Calculated properties

transition-state theory on rev-vdW-DF2//r2SCAN+rVV10 (no better than guessing on published processes) predicts that the initial uptake of methoxo(methyl)bis(methylcyclopentadienyl)hafnium with no inhibitor on Si(100)-(2×1), with one H on each dimer atom versus amorphous SiO2 with 4.1 OH per nm² (precursor at 10 Pa) (remark: this method missed its lab check on sticking probabilities; first steps on ideal surfaces, not a film's selectivity; one patch of a glass that a learned potential made; the reference surface relaxed to a lower form; the slab has a lower form; this approach missed its lab check on selectivity; uptake on H-terminated Si may be too low) has a log10 relative uptake rate (H-terminated Si vs. SiO2, 150 °C) of -14.1, a log10 relative uptake rate (H-terminated Si vs. SiO2, 250 °C) of -11.6 and a log10 relative uptake rate (H-terminated Si vs. SiO2, 350 °C) of -9.4.